Computed values

With r²SCAN, we obtain for the (001) surface of Ir2O2F3 (C2/c) (10.8 Å film) a DOS within ~0.2 eV of EF of 0.427 states/eV per atom.
Calculations on the (11-20) surface of SrMgCu2Ga2 (P-3m1) (6.4 Å film) with r²SCAN yield a DOS within ~0.2 eV of EF of 0.530 states/eV per atom.
Calculations on the (0 0 1) surface of Au4Cu4Sn (No. 87) (6.5 Å thick film) with vdW-DF2 (remark: doubtful) yield a DOS within ~0.2 eV of EF of 0.436 states/eV per atom.
Calculations on the (11-20) surface of Ta2V2CN3 (No. 156) (6.2 Å thick film) with PBEsol yield a DOS within ~0.2 eV of EF of 0.538 states/eV per atom.
Calculations on the (1 0 1) surface of Sc4ZrRu5 (No. 123) (12.5 Å thick film) with r²SCAN yield a DOS within ~0.2 eV of EF of 0.767 states/eV per atom.
Calculations on the (100) surface of TaNiGe (Pnma) (9.3 Å film) with r2SCAN+rVV10 yield a DOS within ~0.2 eV of EF of 0.863 states/eV per atom.
With HSE06, we obtain for ScZrZn2 (No. 63) a DOS within ~0.2 eV of EF of 0.496 states/eV per atom.
With HSE06, we obtain for the (1 0 0) surface of AgIn5Sb (No. 107) (6.6 Å thick film) (remark: doubtful: the cells may differ in a second way, such as a distortion that only some of them made, so their differences needn't come from the stated change) a DOS within ~0.2 eV of EF of 0.274 states/eV per atom.
Calculations on CeRuAsO (No. 129) with r²SCAN yield a DOS within ~0.2 eV of EF of 0.603 states/eV per atom, a DOS spin polarization near EF of 63.84 % and a maximum local spin moment of 0.725 μB.
With HSE06, we obtain for Zr4GeC2As (No. 187) a DOS within ~0.2 eV of EF of 0.303 states/eV per atom.
Calculations on the (110) surface of TiNiZnIn (F-43m) (8.7 Å film) with WC (remark: doubtful: this method may have relaxed the cell to another structure than the given one) yield a DOS within ~0.2 eV of EF of 0.529 states/eV per atom.
With r²SCAN, we obtain for the (1 0 0) surface of Fe5Ga (No. 12) (10.3 Å thick film) a DOS within ~0.2 eV of EF of 0.496 states/eV per atom, a DOS spin polarization near EF of -33.97 % and a maximum local spin moment of 2.995 μB.
With TASK, we obtain for the (0 0 1) surface of Ta2NiSi2 (No. 12) (8.0 Å thick film) a DOS within ~0.2 eV of EF of 0.368 states/eV per atom.
Calculations on the (0 1 0) surface of TaRhGe (No. 62) (3.8 Å thick film) with TASK yield a DOS within ~0.2 eV of EF of 0.754 states/eV per atom.
Calculations on AuAg (No. 51) with OFR2 yield a DOS within ~0.2 eV of EF of 0.279 states/eV per atom and an average Fermi velocity of 11.92 10⁵ m/s.
Calculations on a (010) film of BaIr2Sn2 (about 12 Å thick (on the ordered crystal's own axes), with Ge for the outermost Sn) with r²SCAN yield a DOS within ~0.2 eV of EF of 0.454 states/eV per atom.